Simulation summary

Formula; System; Functional; Remark; log10 of the reverse reaction rate per site in s⁻¹ at unit coverages and 300 °C; Decadic logarithm of the reactive sticking coefficient at 300 °C in the absence of blocking by the layer
the reaction SiH2Cl2* → SiHCl2* + H* on Ru/Si-terminated CsCl-type RuSi(110) precovered with 2.1 tmm per nm²; 0.97 nm² cell, tmm: trimethylenemethane; harmonic transition-state theory on optB88-vdW//rev-vdW-DF2; "the same calculation in rev-vdW-DF2 missed its lab check on clean surfaces' barriers; the surface itself rearranges; the layer rearranges into a higher form than its reference, and a lower one may exist"; 5.9; 0.0
elementary step SiH3CH3* → CH3* + SiH3* over Ni/Si-terminated NiSi(111) at an iPr-dad precoverage of 0.6 per nm²; 1.54 nm² cell, iPr-dad: 1,4-diisopropyl-1,4-diazabutadiene; harmonic transition-state theory on r2SCAN+rVV10//rev-vdW-DF2; "the same calculation in rev-vdW-DF2 missed its lab check on clean surfaces' barriers; a lower path, on which other bonds change too, may exist"; -15.1; -14.9